Computed values

| formula | symmetry | functional | result |
|---|---|---|---|
| Ba2TlSbO6 | No. 225 | r2SCAN meta-GGA | mass density 7.75 g/cm³; energy above the lowest-energy combination of other phases 5 meV/atom; crystal binding energy relative to isolated atoms 4.68 eV per atom |
| Zn3La3Si2 | No. 63 | r2SCAN meta-GGA | shear modulus μ 39 GPa; Young's modulus of elasticity 97 GPa |
| hexagonal NiSe | No. 194 | r2SCAN+rVV10 | maximum local moment m_max 1.12 Bohr magnetons; volume magnetization μ0M 0.00 T; magnetic energy difference ΔE = E_other − EFM (lowest-energy other order) -161 meV per magnetic atom |
| famatinite-type Cu3AsSe4 | - | r2SCAN+rVV10 | elongation of the Wulff shape 1; flatness of the equilibrium crystal shape 1.04; mean specific surface energy of the Wulff polyhedron 0.453 J m-2; formation energy E_f of 5 nm NPs -0.104 eV per atom; equilibrium morphology sphericity 0.93 |